DFT results

Ir (space group Fm$\bar{3}$m, #225), sulfur substituting for iridium at an off-centre position, 108-site supercell; DFT-r2SCAN (remark: not checked against measurements); stabilization energy relative to the S interstitial (bulk reservoir for any replaced atom) 2.47 eV